HSE06 predicts that Y2Ni3Cu (#194) has a density of states within about 0.4 eV of the Fermi energy of 0.389 states/eV per atom. PET-OMat-S+D3(BJ) (machine-learned potential) predicts that a Ga_{In} center (site 1 of 2) in HgIn2Se2Te2 (#5) (1 out of 10) has an energy of substitution of -0.1 eV. rev-vdW-DF2 gives PdNi2Ge4 (#166) a density of states within about 0.4 eV of the Fermi energy of 0.361 states/eV per atom. rev-vdW-DF2 gives Ga2Te5 (Cmc21) (remark: doubtful: two programs disagree under rev-vdW-DF2) an electron effective mass of 0.21 m_e. HSE06+D3 gives a two-dimensional (2D) nanosheet of PoHgSe2 (#12) (4L) an electron affinity of 4.3 eV. TASK predicts that the (10-11) surface plane of Ba2Sr7 (#164) (10.5 Å slab) has a density of states within about 0.2 eV of the Fermi energy of 1.451 states/eV per atom. sX-LDA predicts that the (11-20) surface plane of Ga2AlBAs4 (#160) (5.8 Å slab) has a calculated minimum vertical band gap of 0.500 eV. HSE12s predicts that Sc5SnTe5 (#12) has a calculated E_g of 0.0 eV. PBEsol gives Au5Ag (#187) (remark: doubtful) a density of states within about 0.4 eV of the Fermi energy of 0.330 states/eV per atom. PBEsol gives the (001) surface plane of LaAuZn2 (#63) (10.1 Å slab) a surface energy per unit area of 1.2 J m-2. PBEsol predicts that a V_{Zn}^0 center (site 3 of 5) in BeCd2Zn5Te8 (#160) (cell size N_atoms = 48) has a calculated maximum gap around the Fermi energy of 0.746 eV and a calculated E_LUMO − E_HOMO of 0.000 eV. r2SCANh predicts that a Se_{Te} center in SnTe (#62) (Se doping level: 25%) has a calculated maximum gap around the Fermi energy of 0.934 eV and a calculated E_LUMO − E_HOMO of 0.934 eV. When undoped SnTe (NaCl type, Fm-3m) is measured, the band gap is 0.18 eV (300 K). HSE06+D3 gives ordered ZrS1.75Se0.25 (#8) an average spacing between adjacent layers of 6.069 Å. r2SCAN+D3(BJ) predicts that Ba2V3O9 (#4) has a maximum site-projected spin moment of 0.768 Bohr magnetons. PBEsol+DMFT predicts that a V_{Pt}^0 center (next to 3 Se and 3 Te) in TiPt2Se3Te3 (#156) (cell size N_atoms = 36) has a largest long-lived d-shell local moment in the paramagnetic state of 0.354 Bohr magnetons and a maximum short-time (τ = 0) d-shell moment of 1.484 Bohr magnetons. r2SCAN predicts that a Ta_{Sc} center in Mg2ScZn (#139) (1 out of 10) has a lattice parameter a of 4.549 Å, a unit-cell parameter c of 15.39 Å, a ⟨d⟩ from the doped site to its 4 NNs of 2.718 Å and a change in average atomic volume of -1.456 %. HSE06 gives SrNi2F6 (#162) a calculated E_g of 6.3 eV. MACE-MPA-0 (machine-learned potential) gives Ba4Ca2SnGeTe8 (C2/m) a compression modulus of 36 GPa. r2SCAN+rVV10 predicts that the (010) surface plane of LaCrOSe2 (#12) (3.9 Å slab) has a density of states within about 0.2 eV of the Fermi energy of 0.193 states/eV per atom, a spin polarisation near the Fermi level of 100 % and a maximum site-projected spin moment of 2.843 Bohr magnetons. PBEsol predicts that the (100) surface plane of Zr2Ni2Au (#127) (10.4 Å slab) has a surface energy per unit area of 2.2 J m-2. r2SCAN predicts that a Ge_{Sn} center in ordered MgSn0.5Si0.5P2 (#82) (1 out of 8) has a lattice parameter a of 5.793 Å, a unit-cell parameter c of 10.83 Å, a ⟨d⟩ from the doped site to its 4 NNs of 2.356 Å and a change in average atomic volume of -0.796 %. LDA gives a sheet of Si2Te2I (P-1) (1 layer) (remark: doubtful: it includes the strain energy of another functional's geometry) a formation enthalpy of -0.1 eV per atom. PBEsol predicts that Cu3SbTe4 (Fmm2) has an average volume per atom of 27 Å³/atom. WC predicts that TaV5C4 (#12) (remark: doubtful: it includes the strain energy of another functional's geometry) has a formation enthalpy of -0.5 eV per atom. r2SCAN predicts that the (100) surface plane of CaCo2Si2N (#139) (5.5 Å slab) has an E_vac − E_F of 4.2 eV. r2SCAN gives a Sb_{Mg}^0 center in MgCu2SbS4 (#121) (cell size N_atoms = 32) a density of states within about 0.4 eV of the Fermi energy of 0.312 states/eV per atom. LDA gives the (110) surface of CdSn4Te5 (I4) (13.9 Å film) (remark: doubtful: it includes the strain energy of another functional's geometry) a surface energy per unit area of 0.4 J m-2. PBEsol predicts that the (001) surface plane of PdAuCu3 (#15) (4.3 Å slab) has a density of states within about 0.2 eV of the Fermi energy of 0.455 states/eV per atom. r2SCAN+SOC gives the (100) surface of La6ZnIn (I4/mmm) (13.2 Å film) an E_vac − E_F of 3.0 eV. PBEsol gives TiIr2In (#123) a lowest Γ-point phonon frequency excluding acoustic modes (imaginary reported as negative) of 61.97 cm-1. HISS gives the (111) surface plane of PuRh3 (#221) (6.8 Å slab) a calculated E_g of 0.0 eV. In experiments on bulk PuRh3 (AuCu3 type, Pm-3m), the band gap is 0 eV (metallic, no gap). EAM (force field) gives Pt6Cu5Al (#65) (remark: doubtful: it relaxed to a cell whose proportions differ from the given one's by over 8%; without LO-TO splitting) a highest phonon wavenumber at q = 0 (without LO–TO splitting) of 298 cm-1.